Calculated properties

HSE06-D3(BJ)//r²SCAN+rVV10 with a CCSD(T) cluster correction run on α-cristobalite SiO2(101) with 4.9 single silanols per nm², etch step (*O)SiF2(CH3) + HF(g) + NH3(g) → *OH + NH3(g) + SiF3(CH3)(g) (HF breaking the last Si-O back bond, with NH3 as the proton's relay), 1.63 nm² cell (remark: r2SCAN+rVV10 missed its lab check on barriers; a barrierless path may exist; a higher saddle may lie on the way; a proton is already shared or passed in the adsorbed state; the saddle covers only a later part of the step) finished: activation barrier relative to the adsorbed reactants = 0.77 eV, effective barrier (largest energy rise from an earlier to a later state along the pathway, including desorption) = 1.60 eV